{"formula": "Mo-Rh-Al compound MoRh3Al2", "sg": "P4/mmm", "xc": "optPBE-vdW", "electronic DOS in a window of about ±0.4 eV centered on the Fermi energy [states/eV per atom]": 0.458}
{"formula": "rubidium lithium cadmium fluoride Rb2LiCdF6", "sg": "Fm-3m", "case": "Mg-for-Li substitution, 1 in 4", "xc": "DFT-r2SCAN", "electronic DOS in a window of about ±0.4 eV centered on the Fermi energy [states/eV per atom]": 0.521}